Calculated properties

| Crystal | Space group | Case | Method | Remark | Result |
|---|---|---|---|---|---|
| the transition state of the gas-phase reaction Hf(CH3O)(MeCp)2(CH3) + B(OH)(OSiH3)2 → Hf(OB(OSiH3)2)(MeCp)2(CH3) + CH3OH | - | singlet path; second reactant: a molecular model of boron's hydroxyl; surface modeled: silica | ωB97X-D3(BJ) | - | interatomic distance R(Hf-O) of the cleaving bond 2.15 Å; Mayer bond index of the breaking Hf···O bond 0.64; interatomic distance R(H-O) of the cleaving bond 1.11 Å; Mayer bond index of the breaking H···O bond 0.54; incipient Hf–O bond distance 2.44 Å; Mayer's bond order for the nascent hafnium-oxygen bond 0.34 |
| thermal ALD, film: MoSi2, starting surface: tetragonal MoSi2(112), Si-terminated, pulse sequence: Mo(CO)6, SiH3CH3 | - | doses: 10 Pa for 2 s then 100 Pa for 10 s, with 5 s purges | a mean-field microkinetic model on rev-vdW-DF2 (worse than guessing on published processes) | this model missed its lab check; the model has no sink for the precursor's carbon, so any that stays limits growth; saturation is unsure, as dense layers rebuild the surface; no growth of MoSi2, with solid SiC favoured; that may be false, as this functional puts deposition too far uphill | net Mo deposition per ALD cycle at 100 °C 0.00 atoms/nm²; net Si deposition per ALD cycle at 100 °C 0.00 atoms/nm²; net Mo deposition per ALD cycle at 200 °C 0.00 atoms/nm²; net Si deposition per ALD cycle at 200 °C 0.00 atoms/nm² |
| Er-substituted AlN in the rocksalt structure (Er cation-site fraction 50%) | - | stress-free, Al24Er24N48 SQS supercell, one configuration | r2SCAN+rVV10 | - | mean Bader net atomic charge on aluminum 2.48 e; mean Bader net atomic charge on erbium 1.92 e; mean Bader net atomic charge on nitrogen -2.20 e |
| pristine Rh(111) | - | C atom (in CH3; bonded to 3 H, and to 3 Rh of the surface) of the adsorbed product of the step InMe3 → InMe2* + Me*, adsorbed at a surface density of 1.01 × 10¹⁴ per cm² | r2SCAN on r2SCAN+rVV10 geometries | the product may have lower forms | Bader effective charge of carbon in the ground state -0.38 e; Bader charge on core-ionised C, counting the hole's positive charge -1.17 e; Bader electrons gained by the adsorbate upon core-hole creation (overestimates the charge transfer) 0.75 |
| gaseous Zr(MeCp)2(OMe) | - | name: methoxobis(methylcyclopentadienyl)zirconium | ωB97M-V//ωB97X-D3(BJ) | more diffuse functions might bind the anion more | Zr 4d component of the MO hosting the attached electron after geometry relaxation of the anion 64 %; C 2p component of the MO hosting the attached electron after geometry relaxation of the anion 20 %; Zr 5s component of the MO hosting the attached electron after geometry relaxation of the anion 11 %; root-mean-square orbital radius r_rms of the excess electron (relaxed anion) 2.1 Å |
| diffusion of the Mo vacancy along the coincidence interface of tetragonal MoSi2(110) with N-terminated wurtzite AlN(000-1) | - | periodic interface cell with 4:9 surface cells, 0.1° between the lattices, AlN strain -2.8% × -3.1% | RPBE | the same calculation in r2SCAN missed its lab check; an idealized interface | migration activation energy Ea,m parallel to [-111] 2.66 eV; migration activation energy in-plane, at right angles to [-111] 2.66 eV; lowest-direction migration energy relative to bulk -2.67 eV; migration barrier in the easiest direction minus the bulk's, plus the segregation energy -4.98 eV |
| (101) surface of α-cristobalite SiO2 with a single-silanol density of 4.9 nm⁻² | - | etch step (*O)3TiF + HF(g) → (*O)2TiF2···*OH (HF adding across the Ti-O back bond; Ti in place of the reacting Si atom), cell area 1.63 nm² | HSE06-D3(BJ)//r2SCAN+rVV10 with a CCSD(T) cluster correction | not checked against measurements | reactant adsorption energy (negative if bound) -0.38 eV; E_rxn (product minus isolated reactants) -0.42 eV |
| gadolinium and tantalum co-doped tetragonal-phase HfO2 (P42/nmc), at 3.12% and 3.12% of cation sites, respectively | - | stress-free, Hf30GdTaO64 SQS supercell, one configuration | LDA | not checked against measurements | shortest lattice parameter of the pseudocubic cell 5.010 Å; intermediate edge length of the pseudocubic cell 5.016 Å; largest pseudocubic lattice parameter 5.110 Å |
| amorphous HfO2 film on a monolayer of WS2 | - | O atom (bonded to 4 Hf at 2.06 to 2.30 Å; 5.9 Å into the amorphous HfO2 from the interface) in a stack | r2SCAN ΔSCF on HSE06+D3(BJ) geometries | atoms' shifts narrowly missed their lab check; one small model of the interface | O 1s core-electron binding energy shift (ΔCEBE), with the a-HfO2 interior average set to zero 0.30 eV |
| amorphous phase of In-Ga-Zn-O with 2:1:1 cation stoichiometry | - | Ga atom (bonded to 4 O at 1.81 to 1.92 Å) (the higher in coupling of 2 such), pristine, quenched model 5 | r2SCAN with semicore states | such values missed their lab check; a learned potential made the glass | gallium-71 quadrupolar coupling C_Q 15.3 MHz |
| (2×1) oxygen-covered Mo(110) surface at half-monolayer coverage in threefold sites | - | reaction SiMe3(NMe2) → SiMe3* + NMe2* (dissociative adsorption), 1.12 nm² supercell | r2SCAN+rVV10 | - | Bader charge of the reacting Si atom at the transition state 2.96 e; Bader charge of the reacting N atom at the transition state -1.23 e |
| isolated V⁰–Te⁰ atom pair | - | lowest electronic state found, classical scattering, repulsive part of the potential, vs. center-of-mass energy | scalar-relativistic MP2 | not checked against measurements | cross section for momentum transfer at an energy of 100 eV 4.66 Å²; cross section for momentum transfer at an energy of 300 eV 2.87 Å²; cross section for momentum transfer at an energy of 1000 eV 1.47 Å²; cross section for momentum transfer at an energy of 3000 eV 0.763 Å² |
| acid-assisted hydrolytic rupture of the Si–F bond in SiH2(SiH3)–F (a cluster mimicking halogen-etched silicon) by the H3O⁺ ion in aqueous media | - | 3 extra explicit H2O, [etchant] = 1 M, associative pathway | r2SCAN-D4/SMD//B3LYP-D4 | this method missed its lab check; no saddle was found, so a constrained structure stands in for it; probably too high, as the hydronium must stay beside the bond | Gibbs energy of activation Δ‡G for TS1 measured from the isolated reactants (formation of the Si-O bond, 25 °C) 55.8 kJ/mol |
| orthorhombic B4Ti3 | Immm | (101) surface orientation, in-plane transport direction orthogonal to [010], no grain boundaries, purely diffuse surface scattering | r2SCAN + a Boltzmann size-effect model | not checked against measurements; its bulk resistivity comes from a calculation that missed its lab check | ρ(295 K) of a square wire, w = h = 5 nm 64.4 μΩ-cm; ρ(295 K) of a square wire, w = h = 10 nm 41.6 μΩ-cm; ρ(295 K) of a square wire, w = h = 20 nm 29.9 μΩ-cm |
| gas-phase reaction WCl5 + cyclo[NHSiH2NHSiH2] → W(NHSiH2NHSiH2Cl)Cl4 | - | second reactant: a molecular model of a silazane ring of two Si; surface modeled: silicon nitride | ωB97X-D3(BJ) | a structure keeps a stray imaginary mode | d(Si–N) of the reacting bond in the second reactant 1.73 Å; Si-N Mayer BO (reacting bond, reactant 2) 1.05; Hirshfeld atomic charge of Si at the reaction center in reactant 2 0.42 e |
| amorphous phase of In-Ga-Zn-O with 1:3:6 cation stoichiometry | - | O atom (bonded to 2 Ga and 2 Zn; 3.30 Å from the defect) at interstitial H (charge +1; as a hydroxyl; nearest metals Zn at 2.4 Å, Ga at 2.5 Å, Zn at 2.6 Å, Zn at 2.8 Å and Zn at 2.9 Å) | r2SCAN | such values missed their lab check; a learned potential made the glass | ¹⁷O quadrupolar coupling constant C_Q 3.49 MHz; quadrupole asymmetry parameter η 0.57 |